* (0001) BiInSe<sub>3</sub> surface (R3m): r2SCAN+rVV10 γ<sub>surf</sub> 0.16 J/m²